Zr2TiSSe5 [Cm] (4 GPa) was studied in PBE+D3(BJ) (remark: doubtful), where its DOS within ~0.2 eV of E_F equals 0.192 states/eV per atom.
Within PBE, Ag2CoSb [Fm-3m] (remark: not the ground state) is found to have a DOS within ~0.2 eV of E_F of 1.495 states/eV per atom, an average v_F of 1.679 10⁵ m/s, a near-E_F spin polarization of -81.55 % and a maximum local spin moment of 1.431 μB.
C40 VSi2 ((10-10) plane strained biaxially by -1.5%) was studied in PBE, where its DOS within ~0.2 eV of E_F equals 0.563 states/eV per atom, its elastic strain energy equals 8.419 meV atom⁻¹ and its mean in-plane stress σ_∥ (positive = tensile) equals -7.283 GPa.
Within LDA, Co3Cu [P4/mmm] is found to have a DOS within ~0.2 eV of E_F of 1.133 states/eV per atom, an average v_F of 2.818 10⁵ m/s, a near-E_F spin polarization of -72.08 % and a maximum local spin moment of 1.607 μB.
Within PBE, MnCoPd3Ni3 [P4mm] (+2% uniaxial strain along [001], other dimensions held) is found to have a DOS within ~0.2 eV of E_F of 1.090 states/eV per atom, a near-E_F spin polarization of -65.15 %, a maximum local spin moment of 3.619 μB, an elastic strain energy of 3.486 meV atom⁻¹ and a σ_uniaxial (tensile > 0) of 4.280 GPa.
Within WC, ScHfH4 [R-3m] is found to have a DOS within ~0.2 eV of E_F of 0.216 states/eV per atom.
Within revTPSS, tetragonal TaRu ((110) biaxial strain, ε_∥ = +2%, ε_⊥ = 0) is found to have a DOS within ~0.2 eV of E_F of 1.014 states/eV per atom, an average v_F of 4.803 10⁵ m/s, an elastic strain energy of 21.70 meV atom⁻¹ and a mean in-plane stress σ_∥ (positive = tensile) of 10.83 GPa.
A two-dimensional (2D) nanosheet of ZrTe2 (in the unit cell of TiTe2) was studied in PBE, where its DOS within ~0.2 eV of E_F equals 0.405 states/eV per atom.